{"formula": "a free-standing (001) film of 6 cation layers cut from polar orthorhombic (Pca21) HfO2", "case": "polar axis c, with 1 H2O taken up on each face and 1 × (H⁺ taken off on the positive face and H⁺ added on the negative face) per 26 Å² cell", "xc": "HSE06 on r²SCAN+rVV10 geometries", "remark": "not checked against measurements; sensitive to the arrangement of H", "vacuum level at the polarization's positive face minus that at its negative face [eV]": 1.29}
{"formula": "bare cobalt(0001)", "case": "MoO2Cl2 adsorbed on a full inhibitor layer of butanethiol (bound by BuSH → C4H9S* + ½ H2; 6.1 per nm²), 1.47 nm² surface unit cell, gas-phase pressure of 10 Pa", "xc": "transition-state theory on rev-vdW-DF2//r²SCAN+rVV10", "remark": "not checked against measurements; with estimated vibrations", "log10 of the equilibrium fractional coverage by the intact molecule, ignoring reactions (400 °C)": -10.0}
{"formula": "hydroxylated anatase TiO2(001), with 4.7 terminal OH per nm²", "case": "C atom (bonded to 3 H and C; 2.1 Å above the adsorbate-free surface's top heavy atom) of intact adsorbed iPrOH, coverage 0.78 per nm²", "xc": "PBEsol ΔSCF on r²SCAN+rVV10 geometries", "remark": "not checked against measurements; the real surface's full reconstruction is left out", "core-level C 1s binding-energy shift (relative to C bonded to 3 H and C in gaseous iPrOH) [eV]": -0.14}
{"formula": "amorphous InGaZnO4 (cooled at 270 K/ps)", "case": "O atom (bonded to 2 In and 2 Zn; 3.23 Å from the defect) at an O vacancy (charge 0; the missing O was bonded to 1 Ga and 2 Zn; nearest metals Ga at 1.5 Å, Zn at 1.7 Å, Zn at 1.9 Å, Ga at 2.7 Å and Ga at 2.7 Å)", "xc": "LAK on r²SCAN geometries", "remark": "such values missed their lab check; a learned potential made the glass; includes a lasting rearrangement of the glass", "quadrupole coupling C_Q of ¹⁷O [MHz]": 2.81}